Computed values

| formula | symmetry | functional | result |
|---|---|---|---|
| Ta3VIr4 | P2/m, #10 | r2SCAN | resistivity times mean free path along worst axis 15.8 ×10⁻¹⁶ Ω m² |
| Ti4ZnGa11 | P4mm, #99 | r2SCAN | resistivity times mean free path along worst axis 50.2 ×10⁻¹⁶ Ω m² |
| Ca2Au2BiSb | Pm, #6 | r²SCAN+rVV10 | resistivity times mean free path along worst axis 348 ×10⁻¹⁶ Ω m² |
| CoGaGe | P4/nmm, #129 | r2SCAN | resistivity times mean free path along worst axis 35.7 ×10⁻¹⁶ Ω m² |
| YPt7Si2 | I4/mmm, #139 | r2SCAN | resistivity times mean free path along worst axis 23.4 ×10⁻¹⁶ Ω m² |
| Fe2Pt8In | C2/m, #12 | r2SCAN | resistivity times mean free path along worst axis 20.5 ×10⁻¹⁶ Ω m²; spin polarisation of current 41 % |
| ZrPd7As2 | I4/mmm, #139 | r2SCAN | resistivity times mean free path along worst axis 30.6 ×10⁻¹⁶ Ω m² |
| MgAg4 | I4/m, #87 | r2SCAN | resistivity times mean free path along worst axis 9.50 ×10⁻¹⁶ Ω m² |
| LaAlSi | I-4m2, #119 | r2SCAN | resistivity times mean free path along worst axis 78.5 ×10⁻¹⁶ Ω m² |
| BaAu3Sn4 | P4/mmm, #123 | r2SCAN | resistivity times mean free path along worst axis 57.0 ×10⁻¹⁶ Ω m² |
| CrPt6Ag | P4/mmm | r2SCAN | resistivity times mean free path along worst axis 12.1 ×10⁻¹⁶ Ω m² |
| PdSn5As4 | I4/mmm | r2SCAN | resistivity times mean free path along worst axis 18.5 ×10⁻¹⁶ Ω m² |
| La4AgAl3 | P4/mmm | r2SCAN | resistivity times mean free path along worst axis 34.4 ×10⁻¹⁶ Ω m² |
| BaMn2Ru4O11 | C2/c | r²SCAN+U | resistivity times mean free path along worst axis 85.6 ×10⁻¹⁶ Ω m²; spin polarisation of current 100 % |
| Sr8Ca | I4/mmm, #139 | r2SCAN | resistivity times mean free path along worst axis 29.8 ×10⁻¹⁶ Ω m²; spin polarisation of current 13 % |
| DyGa2 | P6/mmm | r2SCAN | resistivity times mean free path along worst axis 18.2 ×10⁻¹⁶ Ω m² |